Simulation summary

Hf on Nb's site in B-Nb2O5 in C2/c was studied in r2SCAN with HSE06 band edges (remark: this method missed its lab check), where its highest stable charge state equals 1 e and its lowest stable charge state equals -1 e.

The band of the Si-O stretch of OH bonded to Si (the higher in wavenumber of 2 such; one mode per cell) at the reacting site after the step O-SiMe3* + SiH2(NEt2)2 → O-SiH2(NEt2)* + SiMe3(NEt2) (earlier: SiMe3(NMe2) binds at O-H and loses NMe2 as HNMe2) on α-cristobalite SiO2(101) with 4.9 single silanols per nm² (1.6 nm² cell) was studied in PBEsol (remark: not checked against measurements; the product may have lower forms), where its IR intensity per cell from the dynamic dipole normal to the surface equals 95 km/mol.

(0001)-oriented wurtzite Al₀.₆₇Sc₀.₃₃N between short-circuited titanium-terminated TiN(111) electrodes (film 8 cation planes thick, ordered alloy, zigzag chains of the rarer cation, NaCl-structure TiN coherently strained to the film, abrupt single-domain model, Mo-substituted first metal plane of the top electrode, P toward the top interface) was studied in HSE06 band edges on the r2SCAN+rVV10 line-up (remark: this method missed its lab check; the electrode is strained by up to 5.6%), where its E_C − E_F at the interface that the polarisation points away from equals 1.02 eV, its electron injection barrier at the electrode to which the polarization points equals 2.03 eV, its p-type SBH (polarization away from the interface) equals 3.27 eV and its p-type SBH (polarization into the interface) equals 2.25 eV.

gaseous Rh(EtCp)2 (name: bis(ethylcyclopentadienyl)rhodium) was studied in binary-encounter-Bethe (BEB) theory on G0W0 levels//ωB97X-D3(BJ) (remark: not checked against measurements), where its electron-impact ionisation rate coefficient for Maxwellian electrons at kT = 2 eV equals 3.6e-15 m³/s, its electron-impact ionisation rate coefficient for Maxwellian electrons at kT = 3 eV equals 1.7e-14 m³/s, its electron-impact ionisation rate coefficient for Maxwellian electrons at kT = 5 eV equals 8.1e-14 m³/s and its electron-impact ionisation rate coefficient for Maxwellian electrons at kT = 10 eV equals 3.5e-13 m³/s.

Within r2SCAN+rVV10, the reaction NH3 → NH2* + H* (dissociative adsorption) on bare Cu(111) (0.88 nm² cell) is found to have a ZPE(TS) − ZPE(adsorbed state) of -0.23 eV, a ZPE(TS) − ZPE(separated reactants) of -0.14 eV, a zero-point energy correction to the adsorption energy before reaction of 0.09 eV and a ΔZPE of reaction (separated reactants → product) of -0.07 eV.

Within r2SCAN, an H atom (neighbours Ga at 1.70 Å (which has 4 O), Ga at 1.71 Å (2 O); nearest O at 2.37 and 2.58 Å) at an O vacancy holding one H (charge 0; as H on metal; the missing O was bonded to 3 Ga; nearest metals Ga at 1.9 Å, Ga at 2.2 Å, Ga at 2.3 Å, Ga at 3.0 Å and Ga at 3.5 Å) in glassy Ga₂O₃ (remark: a learned potential made the glass; this form is never the stable one in HSE06) is found to have a s-orbital spin population in the atom's PAW sphere of 0.025 electrons.

dangling bond on a silicon atom with two Si and one O nearest neighbors, in the vicinity of the HfSiO₄/Si(001) interface (0.6 Å into the Si from interface 2, the lower (001) face of Si against HfSiO4, total charge 0, reaction: Si-H + HF → Si-F + H2) was studied in RPBE (remark: one path at one site in one model; an end point may not be fully relaxed; not checked against measurements), where its energy of the initial state with respect to a lone neutral passivated site and a free HF molecule equals 0.28 eV, its relative energy of the final state (zero = neutral passivated site alone + HF gas) equals -0.39 eV and its total-energy change from separated reactants to separated products equals -0.92 eV.

An O atom (bonded to 1 In and 3 Zn; 2.65 Å from the defect) at an O vacancy holding one H (charge +1; as H on metal; the missing O was bonded to 1 In and 3 Zn; nearest metals Zn at 1.7 Å, Zn at 2.0 Å, Zn at 2.3 Å, In at 2.8 Å and In at 3.1 Å) in a-InZnO (In:Zn = 1:2) was studied in LAK on r2SCAN geometries (remark: such values missed their lab check; a learned potential made the glass; includes a lasting rearrangement of the glass), where its nuclear quadrupole coupling constant C_Q of ¹⁷O equals 3.20 MHz.

An O atom (bonded to 1 In, 2 Ga and 1 Zn; 2.93 Å from the defect) at interstitial H (charge +1; as a hydroxyl; nearest metals Ga at 2.5 Å, Ga at 2.6 Å, Ga at 2.6 Å, Ga at 3.1 Å and Ga at 3.2 Å) in amorphous mixed oxide of indium, gallium and zinc in the atomic proportions 1:4:1 was studied in LAK on r2SCAN geometries (remark: such values missed their lab check; a learned potential made the glass), where its nuclear quadrupole coupling constant C_Q of ¹⁷O equals 3.74 MHz.

H_i near the interfaces of the ZrO₂/SiO₂/Si(001) stack (depth 0.7 Å in the amorphous SiO₂, from interface 2 (the first interface between SiO₂ and ZrO₂), 1 O neighbours in charge state +1, 1 Zr in charge state -1) was studied in r2SCAN (remark: one site in one model; one charge is only metastable; the H stays a proton, with its electrons on the stack's own atoms; its depth differs with its charge; the same calculation in HSE06 missed its lab check), where its thermodynamic transition level ε(0/-1) relative to the Si valence band maximum equals -1.58 eV.

Within r2SCAN, a Si₂Ge≡Si• centre near the HfO₂/SiO₂/Si₀.₇₅Ge₀.₂₅(001) interface, Si₀.₇₅Ge₀.₂₅ pseudomorphically strained to Si (0.4 Å into the Si0.75Ge0.25 from interface 1, the upper (001) face of Si0.75Ge0.25 against SiO2, total charge 0, reaction: Si• + HCl → Si-Cl + H) (remark: one path at one site in one model; an end point may not be fully relaxed; not checked against measurements) is found to have a total-energy change from separated reactants to separated products of 0.45 eV.

Within r2SCAN+rVV10//rev-vdW-DF2, the bond-breaking step CHC* → C2* + H* on fluorine-precovered ruthenium (0001), 11.8 F nm⁻² (supercell area of 1.02 nm²) (remark: the same calculation in rev-vdW-DF2 missed its lab check on clean surfaces' barriers; the layer rearranges into a higher form than its reference, and a lower one may exist) is found to have a reverse activation energy relative to the separately adsorbed products of 0.50 eV.

monoclinic (P21/c) HfO2 with Y on 6.25% of the cation sites, Ce on 3.12% of the cation sites and compensating vacancies on 1.56% of the O sites (stress-free, one quasi-random Hf29Y2CeO63 cell) was studied in HSE06 (remark: not checked against measurements), where its min(a_pc, b_pc, c_pc) equals 5.157 Å, its length of the middle pseudocubic axis equals 5.196 Å and its longest pseudocubic lattice parameter equals 5.320 Å.

Within r2SCAN molecular dynamics, one impact of a neutral 15 eV Ar atom on dimerized Si₀.₅Ge₀.₅(100) (2×1) with one Cl adsorbed on every dimer atom (impact along the surface normal, aimed at 0.1 Å from the centre of the broadest gap between the top-lying atoms, b = 1.85 Å relative to Ge 1.2 Å below the top and b = 0.23 Å relative to Ge 2.5 Å below the top, slab at 0 K, depths from the host's highest atom, sign negative above it) (remark: one trajectory, not a mean) is found to have a depth of the impinging particle after 48.1 fs of simulation time of -0.68 Å, a depth of the impinging particle after 56.2 fs of simulation time of -0.04 Å, a depth of the impinging particle after 71.6 fs of simulation time of 0.80 Å, a depth of the impinging particle after 101.1 fs of simulation time of 0.50 Å, a depth of the impinging particle after 155.1 fs of simulation time of -1.48 Å and a depth of the impinging particle after 191.1 fs of simulation time of -2.82 Å.

the reaction Ti(N(CH3)2)3(Cp)* → Ti(N(CH3)2)2(Cp)* + N(CH3)2* on Si-terminated C54-TiSi2(111) precovered with 7.7 CH3 per nm² (supercell area of 1.82 nm²) was studied in optB88-vdW//rev-vdW-DF2 (remark: the same calculation in rev-vdW-DF2 missed its lab check on clean surfaces' barriers; the barrier may be too high, as the path starts above the reactants' lowest state; the surface itself rearranges; the layer rearranges into a higher form than its reference, and a lower one may exist), where its E_TS − E(gas-phase reactant) equals 1.33 eV.

P-for-In substitution near the interface of pseudomorphic In₀.₅Ga₀.₅As on InP(001) (z = 1.0 Å into InP, with z = 0 at interface 1, site surrounded by 2 As and 2 P nearest neighbours) was studied in r2SCAN (remark: one site in one model; the same calculation in HSE06 missed its lab check), where its E_t − E_v (+2/+1), In₀.₅Ga₀.₅As equals 0.18 eV.

Within LAK on r2SCAN geometries, a Ga atom (bonded to 4 O; 3.38 Å from the defect) at interstitial H (charge -1; as a hydroxyl; nearest metals Zn at 2.6 Å, Ga at 2.7 Å, In at 2.7 Å, In at 2.7 Å and Zn at 3.1 Å) in amorphous mixed oxide of indium, gallium and zinc in the atomic proportions 2:1:1 (remark: such values missed their lab check; a learned potential made the glass; it may ionize in a larger cell; metals trap two of the electrons, and in HSE06 such forms are almost never as stable as charge +1) is found to have a C_Q(⁷¹Ga) of -24.8 MHz.

Within B3LYP-D4/C-PCM, the third activated complex of the reaction in which an aqueous HF₂⁻ ion breaks the tin–oxygen bond of the SnO₂ model compound Sn(OH)₂F-OSn(OH)₃ (3 further explicit waters, etchant at 1 mol/L, a path on which the metal first binds the new group; at this point: Sn-O forms and Sn-O breaks) is found to have an interatomic distance r(Sn-O) for the bond to the departing group of 2.525 Å, an absolute value of the imaginary frequency of 65 cm-1, a r(Sn–O, forming) of 2.513 Å and a ∠(incoming group···central atom–leaving group) of 61 deg.

Br-doped wurtzite CdSe (P6₃mc) with Br on 1.39% of the Se sites (2.4×10²⁰ cm⁻³) (ordered array of charge-neutral dopants, undoped lattice constants from r2SCAN+rVV10) was studied in r2SCAN (remark: the same calculation in HSE06 missed its lab check), where its change in optical m* on switching on spin-orbit coupling for the pristine host in the rigid-band approximation (RBA) at the same n-type carrier density equals 0.0 %.

Within DD-RSH-CAM, a Gd atom occupying a Ti lattice site (Gd_Ti) in tetragonal perovskite BaTiO₃ (remark: the perfect host is probably unstable at 0 K; set by a bond between the host's own atoms, which hardly bind the guest; this method missed its lab check; 4f levels left out) is found to have a charge-state transition level (+/−) referenced to the VBM of 1.01 eV and a charge-state transition level (+/−) under the CBM of 3.30 eV.

a single adatom of Ta at a step of type A (square microfacet) on Os(0001) was studied in RPBE, where its energy at the lower step edge relative to the terrace equals -1.415 eV.

Within harmonic transition-state theory on r2SCAN+rVV10//rev-vdW-DF2, the reaction Si₂Cl₆* → SiCl₂SiCl₃* + Cl* on Ni-terminated δ-Ni₂Si(100) (axes b < a < c) precovered with 1.9 PF₃ per nm² (supercell area of 1.05 nm²) (remark: the same calculation in rev-vdW-DF2 missed its lab check on clean surfaces' barriers; may be too fast, as any rise to the separated fragments isn't counted) is found to have a log10 of the forward rate coefficient in s⁻¹ at 200 °C of 8.2, a log10 of the forward rate coefficient in s⁻¹ at 300 °C of 8.9 and a log10 of the forward rate coefficient in s⁻¹ at 400 °C of 9.4.

A F monovacancy (V_F) in fluorite CaF₂ (total magnetic moment 0 μB for q = +1 and 1 μB for q = 0) was studied in DD-r2SCAN + one-dimensional multiphonon theory with HSE06 coupling (remark: from an extrapolated curve; near or past the s-wave limit, so it only shows fast capture; such values missed their lab check badly, and real capture can be far faster), where its direct MPE electron capture cross section at room temperature (initial charge +1) equals 3.7e-13 cm².

Zr on Sc's site next to Zr on Sc's site in cubic Sc2O3 in Ia-3 (in its lowest form at each charge) was studied in r2SCAN (remark: the pair may not be bound; not checked against measurements), where its lowest principal value of the elastic dipole tensor for q = +2, E_F = E_VBM (positive = expansive) equals 5.1 eV, its middle of the three eigenvalues of the elastic dipole P, charge state q = +2, Fermi level pinned at the VBM, P > 0 for expansion equals 5.3 eV and its maximum principal elastic dipole, charge +2, E_F − E_VBM = 0 (positive for expansion) equals 5.6 eV.